Calculated properties

Crystal; Symmetry; System; Theory; Remark; Result
CSe2; #64; at 6 GPa; PBEsol+D3(BJ); without LO-TO splitting; highest zone-center phonon 1208 cm-1
LaSbO4; #88; -; DFT (LDA); -; calculated smallest direct gap 2.689 eV
Nb4VCrC2N4; #8; -1.5% biaxial strain in the (100) plane; DFT-r2SCAN; -; lowest optical phonon at the zone centre (negative if imaginary) 181.3 cm⁻¹
Hf2TaNi; #123; -; optPBE-vdW; -; volume 18.2 Å³/atom